Task: estimate the DFT-r2SCAN result for Li4NAt (Pbcm).
Answer: electron occupation of the 2p subshell per nitrogen atom 4.9, mean energy of the filled nitrogen 2p states measured from the valence band edge -0.35 eV, electron occupation of the 6p subshell per astatine atom 5.6 and mean energy of the filled astatine 6p states measured from the valence band edge -2.69 eV

Task: estimate the DFT-r2SCAN result for C3 Hf2 Nb1 (Immm).
Answer: G 208 GPa, E 495 GPa, Poisson's ratio (μ) 0.19, D$_{calc}$ 11.2 g cm⁻³, bulk modulus −V(∂P/∂V) 269 GPa and universal anisotropy factor A$_U$ 0.03

Q: What does r2SCAN+U give for Ag1 Mn2 O6 Pa1 (R3)?
A: The electron band mass is 2.10 m_e.

Task: estimate the r2SCAN+rVV10 result for Ta2 Te6 W1 (C2/m).
Answer: elastic constant C$_{46}$ 15.7 GPa

Q: What does r2SCAN+rVV10 give for Cu1 Fr2 Mn1 S4 (Fddd)?
A: The electric field gradient (EFG) V$_{zz}$ at francium nuclei is 14.9 ×10²¹ V/m², the electric field gradient asymmetry η at the francium nucleus is 0.86, the electric field gradient (EFG) V$_{zz}$ at copper nuclei is -0.45 ×10²¹ V/m², the electric field gradient asymmetry η at the copper nucleus is 0.09, the size of the Cu NMR quadrupolar coupling C$_Q$ is 2.37 MHz and the highest Cu NQR frequency is 1.19 MHz.

Q: What does DFT-r2SCAN give for C2 Hf1 Zr1 (P4/mmm)?
A: The size of the Zr NMR quadrupolar coupling C$_Q$ is 0.657 MHz and the highest Zr NQR frequency is 0.197 MHz.

Q: What does r2SCAN+rVV10 give for C3S8 (P-1)?
A: The electron band mass is 2.10 m_e.

Q: What does DFT-HSE06 give for O3-KCrS$_2$?
A: The theoretical energy gap is 2.47 eV.

Q: What does r2SCAN+rVV10 give for Br6 Cs1 Sr1 Tm1 (P312)?
A: The m$_n$* parallel to the (001) plane is 4.1 m_e and the c-axis electron effective mass is 3.0 m_e.

Task: estimate the DFT-r2SCAN result for CsCl-type CoBe.
Answer: elastic constant C$_{11}$ 308 GPa, elastic constant C$_{12}$ 158 GPa and elastic constant C$_{44}$ 162 GPa

Q: What does DFT-r2SCAN give for Ag1 Ga1 Zr2 (Fm-3m)?
A: The formation energy per atom is -0.31 eV per atom.

Task: estimate the DFT-r2SCAN result for H6 Mn1 Rb2 (Fm-3m).
Answer: NN Mn–H separation 1.65 Å and NN Rb–H separation 3.05 Å